PBEsol run on Cd5S2Se2Te [I-4m2], -3% uniaxial strain along [001] finished: cell length a = 4.355 Å, cell parameter along the c axis = 29.13 Å, theoretical density = 5.480 g/cm^3, ⟨d_NN⟩ = 2.600 Å, shortest Se–X distance (X in the first shell) = 2.630 Å, maximum distance from Se to its first-shell neighbors = 2.633 Å